r2SCAN+rVV10 gives orthorhombic Hf₄CN [Cmmm] an elastic shear modulus of 110 GPa and an elastic modulus (E) of 278 GPa.

r2SCAN+rVV10 gives As16S17 [P2] a net magnetic moment μ of 0.0 μB per atom.

DFT-HSE06 predicts that tetragonal LiIn₃Sb₂Te₂ [P4̄m2] has a computed band gap E_g of 0.9 eV.

DFT-r2SCAN predicts that orthorhombic BaLaCuTe₃ [Cmcm] has a net magnetic moment μ of 0.0 μB per atom.

PBEsol, from the optical spectrum predicts that Ti2AlC MAX phase [P63/mmc] (wavelength: 555, thickness: 200) has a conduction-electron plasma energy of 3.82 eV.

Boltzmann equation in r2SCAN+rVV10 gives monoclinic ordered MgSnAs₀.₅P₁.₅ [C2] a coherence fraction κ_C/(κ_P + κ_C) at 300 K from r2SCAN BTE calculations of 1.00 %, a lattice thermal conductivity anisotropy ratio κ_max/κ_min at 300 K (BTE, r2SCAN) of 1.26, a lattice thermal conductivity along the least conductive direction at 300 K (BTE, r2SCAN) of 12.76 W/mK, a mean relative phonon linewidth at 300 K (BTE, r2SCAN) of 0.80 % and an average κ_lat (r2SCAN+vdW, 300 K) of 14.2 W/mK.

DFT-r2SCAN predicts that the (100) surface of Al4SbP3 [P-43m] has a surface energy γ of 1.1 J m-2.

DFT-r2SCAN predicts that ferroelectric LiNbO3 [R3c] has a r2SCAN-BTE κ_l ∥ a at 300 K of 4.09 W/mK, a lattice thermal conductivity along the b axis at 300 K (BTE, r2SCAN) of 4.09 W/mK, a c-axis κ_lat at 300 K from first-principles Boltzmann transport (r²SCAN) of 5.54 W/mK, a phonon MFP at 50% of cumulative κ_L at 300 K from the Boltzmann transport equation with r2SCAN of 14.1 nm, a mean κ_lat at 300 K with no phonon–isotope scattering (r2SCAN phonon BTE) of 4.59 W/mK and a four-phonon scattering fraction for heat-carrying modes at 300 K from the Boltzmann transport equation with r2SCAN of 7.0 %. Experiment gives it a thermal conductivity of 4.5 W/(m K) (single crystal, in the basal plane, 300 K) and a thermal conductivity of 4.4 W/(m K) (single crystal, along c, 300 K).

Boltzmann equation in PBEsol predicts that Be4Te3Se [P-4m2] (temperature: 300, grain: 20) has an isotropic average of κ_ph at T = 300 K from the Peierls-Boltzmann equation at the PBEsol level of 44.82 W/mK, a lowest directional κ_L at 300 K from the PBEsol phonon Boltzmann transport equation of 35.45 W/mK, a ratio of κ_ph in the most conductive direction to that in the least conductive (300 K, Boltzmann equation, PBEsol) of 1.40, a phonon ⟨Γ/ω⟩ at 300 K (PBEsol, BTE) of 0.25 %, a ratio of off-diagonal to total phonon thermal conductivity at 300 K in a PBEsol BTE calculation of 0.19 % and a directionally averaged κ_L at 300 K for 20 nm grains from the PBEsol phonon BTE of 6.38 W/mK.

DFT-r2SCAN gives orthorhombic BaCdO₂ [Pnma] a high-frequency dielectric constant of 4.65, a frequency of the lowest Γ-point optical mode of 51 1/cm and a highest phonon frequency at Γ with the non-analytical term correction of 483 1/cm.

the bands' velocities (r2SCAN, with PBEsol's spin-orbit correction) predicts that RuAuBe2 [Fm-3m] has a r2SCAN plasma frequency of 6.43 eV.

DFT-r2SCAN gives the (011̄5) surface of rhombohedral Ac₃N₂ [R3̄m] an E_vac − E_F of 2.5 eV.

an independent-particle absorption spectrum with spin-orbit coupling (r2SCAN, with G0W0's shift) gives K2NaAs [P63/mmc] (gap: G0W0, wavelength: 589, thickness: 500) a computed optical absorption edge minus bandgap (with SOC) of 0.23 eV, a refractive index n at 589 nm (with SOC) of 2.79 and a SOC-included refractive-index anisotropy Δn at 589 nm of 0.100.

DFT-r2SCAN gives rhombohedral Ca₂Cu₃Ga₆ [R3̄c] a mass per unit volume of 6.06 g/cm³, a decomposition energy (negative if stable) of 33 meV per atom, an atomisation energy per atom of 3.35 eV atom⁻¹ and a density of states at the Fermi energy of 0.31 per eV per atom.

r2SCAN+rVV10 gives Rb2CuTaTe4 [Fddd] a mass per unit volume of 5.33 g/cm³, a decomposition energy (negative if stable) of 7 meV per atom and an atomisation energy per atom of 3.76 eV atom⁻¹.

r2SCAN+rVV10 gives the (110) surface of ZnIn2GeN4 [I-42m] a surface energy γ of 1.9 J m-2.

r2SCAN+U gives triclinic Fe₉Ti₇O₂₄ [P1] a computed band gap E_g of 1.0 eV.

Boltzmann equation in r2SCAN+rVV10, with Te's mass set to 32.1 predicts that tetragonal ordered CuTe₀.₅S₀.₅ [P4̄m2] (temperature: 300, mass of: Te, mass: 32.1) has a r²SCAN BTE mode-averaged phonon linewidth normalized by frequency at 300 K with mass substitution on one element of 2.43 %, an off-diagonal share of the phonon thermal conductivity at 300 K from r2SCAN Boltzmann transport with one atomic species assigned a different mass of 0.91 %, a four-phonon scattering fraction for heat-carrying modes at 300 K from the Boltzmann transport equation with r2SCAN and an altered atomic mass for one element of 21.9 % and a κ-weighted median phonon MFP at 300 K with mass substitution on one element (Boltzmann transport, r2SCAN meta-GGA) of 76.9 nm.

Boltzmann equation in PET-MAD, on a structure that the potential relaxed and DFT didn't predicts that Mg3MoN4 [Pmn21] (temperature: 300) has a coherence fraction κ_C/κ_L at 300 K (MLIP, BTE) of 0.80 %, a MLIP-BTE ratio of four-phonon to total scattering for heat-conducting modes at T = 300 K of 3.1 %, a phonon mean free path at 50% cumulative lattice thermal conductivity at 300 K (BTE, machine-learning potential) of 144.4 nm, a κ_L along a at 300 K (MLIP, BTE) of 40.11 W/mK, a κ_ph,b (300 K, MLIP + BTE) of 30.56 W/mK and a κ_L,c(300 K) from MLIP + phonon BTE of 39.21 W/mK.

DFT-r2SCAN gives orthorhombic SrPdGa₃ [Cmcm] a mass per unit volume of 6.65 g/cm³, a decomposition energy (negative if stable) of -30 meV per atom, an atomisation energy per atom of 3.54 eV atom⁻¹ and a density of states at the Fermi energy of 0.27 per eV per atom.

r2SCAN, from the Fermi surface gives MgNi4Al8 [I4/mmm] a directionally averaged Drude plasma energy of 4.57 eV.

DFT-r2SCAN gives tetragonal CuHg₂GaS₄ [I4̄] a mass per unit volume of 6.26 g/cm³, a decomposition energy (negative if stable) of 17 meV per atom and an atomisation energy per atom of 2.89 eV atom⁻¹.

r2SCANh gives orthorhombic perovskite BiInO₃ [Pna2₁] a computed smallest valence-to-conduction band separation at the same k-point of 4.33 eV, a computed band gap with SOC of 3.78 eV, a mass per unit volume of 8.79 g/cm³ and a decomposition energy (negative if stable) of 34 meV per atom.

DFT-r2SCAN predicts that orthorhombic CaGaON [Pca2₁] has a r2SCAN-BTE κ_l ∥ a at 300 K of 7.15 W/mK, a lattice thermal conductivity along the b axis at 300 K (BTE, r2SCAN) of 5.91 W/mK, a c-axis κ_lat at 300 K from first-principles Boltzmann transport (r²SCAN) of 8.43 W/mK, a phonon MFP at 50% of cumulative κ_L at 300 K from the Boltzmann transport equation with r2SCAN of 9.5 nm, a mean κ_lat at 300 K with no phonon–isotope scattering (r2SCAN phonon BTE) of 7.26 W/mK and a four-phonon scattering fraction for heat-carrying modes at 300 K from the Boltzmann transport equation with r2SCAN of 10.1 %.

r2SCANh predicts that rhombohedral Ba₄Nb₂WO₁₂ [R3̄m] has a net magnetic moment μ of 0.0 μB per atom.

r2SCAN+rVV10 gives orthorhombic BaSnSb₂ [Pnma] a mass per unit volume of 5.93 g/cm³, a decomposition energy (negative if stable) of 96 meV per atom, an atomisation energy per atom of 3.41 eV atom⁻¹ and a density of states at the Fermi energy of 0.03 per eV per atom.

DFT-r2SCAN gives orthorhombic Mg₂GaAsN₄ [Pmn2₁] an elastic shear modulus of 83 GPa and an elastic modulus (E) of 212 GPa.

DFT-r2SCAN gives tetragonal Be₂PbGeAs₄ [I4̄] a largest principal value of the r2SCAN BTE lattice thermal conductivity tensor at 300 K of 20.68 W/mK.

r2SCAN+rVV10 predicts that the (111) surface of Nd4Sb3 [I-43d] has a surface energy γ of 1.2 J m-2.

DFT-r2SCAN predicts that the (0001) surface of α-Zr has a surface energy γ of 1.8 J m-2. When Zr (α (hcp), P63/mmc) is measured, the mean surface energy is 1.9 J/m².

DFT-PBEsol predicts that Pd [Fm-3m] has an elastic shear modulus of 51 GPa and an elastic modulus (E) of 141 GPa. As measured, it has a shear modulus of 43.6 GPa (fcc) and a Young's modulus of 117 GPa (cold worked).

r2SCAN+rVV10 gives tetragonal Nb₅Sb₄ [I4/m] a formation enthalpy of -0.4 eV atom⁻¹.